Computed values

## α-cristobalite SiO2(101) surface with 4.9 single silanol groups per nm², band of the skeletal bend at Ru bonded to six C and O (mixed with the skeletal bend at C bonded to O and Ru; skeletal bend at CH bonded to two C and Ru; one mode per cell) at the reacting site after the step Ru(chd)(CO)3 → Ru(chd)(CO)2* + CO (chd = 1,3-cyclohexadiene), 1.6 nm² cell
GGA-PBEsol results
remark: such values missed their lab check in r2SCAN+rVV10; the product may have lower forms
harmonic frequency: 592 cm^-1